| Formula | Space group | Case | Theory | Remark | Result |
|---|---|---|---|---|---|
| Ti3NbNi4 | I4mm | - | TM | doubtful: it includes the strain energy of another functional's geometry | ΔH_f -0.26 eV/atom |
| PtCuAl | - | (110) surface slab, about 8 Å thick | r²SCAN+SOC | - | density of states N(E) averaged over approximately E_F ± 0.2 eV 0.388 states/eV per atom |
| Sn3Ge4Si5 | P1 | - | HSEsol | - | density of states N(E) averaged over approximately E_F ± 0.4 eV 0.044 states/eV per atom |
| ZrNbO4 | I41md | (110) surface, 9.6 Å film | SevenNet-0 (machine-learned potential) | - | surface energy γ 0.87 J m⁻² |
| TiMo3S5Se3 | Cm | neutral Se-on-S antisite (site 2 of 5), 24-atom cell | OFR2 | - | density of states N(E) averaged over approximately E_F ± 0.4 eV 0.299 states/eV per atom |
| TaW3S5Se3 | P3m1 | point defect V_W (q = 0) (site 1 of 3), 36-atom cell | r²SCAN+D3(BJ) | - | density of states N(E) averaged over approximately E_F ± 0.4 eV 0.320 states/eV per atom |
| ZrHgS2(11-20) slab | R-3m | 7.2 Å film | HSE12s | - | ionization energy 5.38 eV |
| silicon monotelluride | Cmc21 | - | LDA | doubtful: it relaxed to a cell whose proportions differ from the given one's by over 8% | average volume per atom 26.4 Å³ per atom |
| Na2CrF4(010) slab | P21/c | 18.7 Å film | HSEsol | - | magnetization M 0.57 μB/atom |
| KAs | P212121 | point defect V_K (q = 0) (5-fold site), 32-atom cell, K-rich | AM05 | doubtful: it includes the strain energy of another functional's geometry | formation energy E_f 1.51 eV |
| TaIrZn2 | F-43m | (110) surface, 6.5 Å film | r²SCAN+SOC | - | vacuum work function 4.61 eV |
| Hf2ZrFe | Cmc21 | - | PBEsol | - | average volume per atom 18.8 Å³ per atom |
| ZnAs2 | P43212 | (100) surface, 8.0 Å film | PBEsol | - | ionization energy 4.55 eV |
| Co3Cu | P3m1 | - | PBEsol | - | ΔH_f 0.05 eV/atom |
| GeSi11C2 | Cm | - | LDA | - | density of states N(E) averaged over approximately E_F ± 0.4 eV 0.059 states/eV per atom |
| Zr12Si4O31F | Cm | - | HSE06 | - | calculated maximum bandgap in the neighbourhood of the Fermi energy 4.635 eV; calculated occupied-unoccupied gap 0.901 eV; largest atomic spin magnetic moment 0.473 μ_B |
| Cd5ZnS5Se | R3 | point defect Te_S (site 3 of 3), 1 in 10 | MACE-MPA-0 (machine-learned potential) | - | substitution energy E_sub 0.71 eV |
| CoPtNiSi6 | P3m1 | neutral Ni vacancy, 36-atom cell, from the pure elements | MS-PBEl | - | formation energy E_f 2.79 eV |
| Sc5PtNi4 | P4/mmm | (110) surface, 8.9 Å film | PBEsol | - | surface energy γ 1.42 J m⁻² |
| Pb3Sn2S4Se | I4mm | - | PBEsol | without LO-TO splitting | maximum zone-center phonon frequency (no LO-TO splitting) 217 1/cm |
| Ru2B3 | P63/mmc | point defect Al_B (6-fold site), 1 in 24 | PBEsol | - | substitution energy E_sub 1.74 eV |
| HfZrC | P3m1 | (11-20) surface, 6.5 Å film | HSE06 | doubtful: it includes the strain energy of another functional's geometry | surface energy γ 2.50 J m⁻² |
| Hf2ZrNbN4 | P-6m2 | point defect Ti_Zr, 1 in 4 | HSEsol | - | density of states N(E) averaged over approximately E_F ± 0.4 eV 0.282 states/eV per atom |
| Pd3In | P63/mmc | - | MACE-MPA-0 (machine-learned potential) | - | arithmetic mean of the Voigt and Reuss shear moduli 43.88 GPa; VRH Young's modulus 118.4 GPa; elastic stiffness c11 190.3 GPa; elastic stiffness c12 106.4 GPa; elastic stiffness c13 90.41 GPa; elastic stiffness c33 223.3 GPa |